First-principles data

Crystal, Space group, System, Functional, Remark, Result, experiment
Ru4SiGe, Pmn21, -, BEEF-vdW, -, average volume per atom 13.8 Å³/atom, -
Be3HgTe4, P-43m, -, DFT (PBEsol), -, incompressibility 55 GPa, -
Hf2CrN3, I4/mmm, -, DFT (PBEsol), -, aggregate shear-wave velocity V_S 3.591 km s⁻¹; θ_D from elastic constants 538.2 K, -
ZrMoN2, P31m, "(10-10) face, 15.1 Å thick film", HISS, -, "calculated direct gap E_g,dir 0.220 eV", -
Y2CuO4, Cmce, "(110) face, 12.3 Å thick film", r2SCAN meta-GGA, -, DOS near E_F (about ±0.2 eV) 0.159 states/eV per atom, -
Zr2Ti3NbN6, Pmm2, "Vac_{Ti}⁰ center (site 1 of 3), 48 atoms per supercell", r2SCAN meta-GGA, -, DOS near E_F (about ±0.4 eV) 0.385 states/eV per atom, -
NaBa3Ta2O9, P-3m1, "neutral Ba vacancy (site 1 of 2), 30-atom cell", PBEsol+SOC, doubtful: a reported test of magnetic order or of stability may not show what is said of it, DOS near E_F (about ±0.4 eV) 0.603 states/eV per atom, -
Ca2AlSi, Amm2, "(010) face, 11.1 Å thick film", DFT-LDA, -, surface energy 1.03 J m-2, -
Ge6SnSe8, R-3, "2D form, 2 layers thick", r2SCAN meta-GGA, -, ionization potential (IP) 5.55 eV, -
NiB, Pnma, "(001) face, 11.8 Å thick film", r2SCAN meta-GGA, -, mean distance to the closest neighbouring atom 1.903 Å; film thickness (nucleus to nucleus) 10.53 Å; shortest interatomic contact 1.641 Å, -
YCu2O4, C2/c, "Ag_{Cu} center, 1-in-8 replacement", r2SCAN meta-GGA, -, "a-axis length 8.125 Å; lattice parameter b 9.629 Å; c 5.686 Å; doped-site bond distance d_avg, averaged over the 4 nearest neighbours 1.998 Å; relative change in volume per atom 1.984 %", -
Ni3N, P6322, "Zn substituting for Ni, 1 in 18", DFT-LDA, doubtful: it includes the strain energy of another functional's geometry, substitution energy E_sub 0.37 eV, -
CsCrTe2, R-3m, -, HSE06 hybrid DFT, -, magnetic moment per atom 0.75 μB/atom, -
A15 Nb3Sn, Pm-3n, "Hf_{Nb} center, 1-in-24 replacement", HSE06 hybrid DFT, doubtful: it includes the strain energy of another functional's geometry, substitution energy E_sub 0.15 eV, -
GeSiO4, Cmmm, "(010) surface, 12.3 Å film", GW (G0W0 from r²SCAN), -, calculated band gap 5.80 eV, -
Au4AgCu2, Pbam, "Ag_{Cu}⁰ center, 28-atom cell, chemical potentials of the pure elements", HSE06 hybrid DFT, doubtful: it includes the strain energy of another functional's geometry, formation energy 0.36 eV, -
TiNiP, Pnma, "Pt substituting for Ni, 1 in 8", MACE-MPA-0 (machine-learned potential), -, substitution energy E_sub 0.54 eV, -
1T-PtS2, -, "vanadium-for-Pt substitution, 11.1% V-doped", GAM, -, calculated max. energy gap near E_F 0.299 eV; calculated E_gap (HOMO-LUMO) 0.000 eV, undoped PtS2 (P-3m1): band gap = 0.95 eV (layer-type structure)
HfIr2Zn, Fm-3m, "(110) face, 8.8 Å thick film", r2SCAN meta-GGA, -, mean distance to the closest neighbouring atom 2.652 Å; film thickness (nucleus to nucleus) 7.240 Å; shortest interatomic contact 2.615 Å, -
MoRh2Co, I4/mmm, -, DFT (PBEsol), -, isotropic aggregate V_P 6.430 km s⁻¹; aggregate shear-wave velocity V_S 3.566 km s⁻¹; θ_D from elastic constants 501.1 K, -
Fe6SiGe2, P-62m, "(10-10) face, 16.7 Å thick film", HSE06 hybrid DFT, -, magnetic moment per atom 1.66 μB/atom, -
Pd2PtB2, C2, -, PET-OMAD-S (machine-learned potential), -, VRH shear modulus G 57.96 GPa; Young's modulus (Voigt–Reuss–Hill average) 159.4 GPa; Γ-point frequency of the computational cell's topmost phonon branch 585.6 cm⁻¹; excess enthalpy over a mechanical mixture of R-3c Pt3B2 and R-3c Pd3B2 -8.555 meV per atom; isotropic Poisson ratio (VRH) 0.375; isotropic aggregate V_P 4.901 km s⁻¹, -
CsBeBr3, C2/m, "Se_{Br} center (5-fold site), 1-in-24 replacement", MS-B86bl, doubtful: it includes the strain energy of another functional's geometry, substitution energy E_sub 2.23 eV, -
Ni5As, C2/m, "(110) surface, 12.2 Å film", DFT (PBEsol), -, surface energy 1.84 J m-2, -